DFT results

Q: What does DFT (LDA) give for a tetragonal MoGeSi(110) slab in I4mm (11.5 Å film)?
A: The theoretical Eg is 0.00 eV.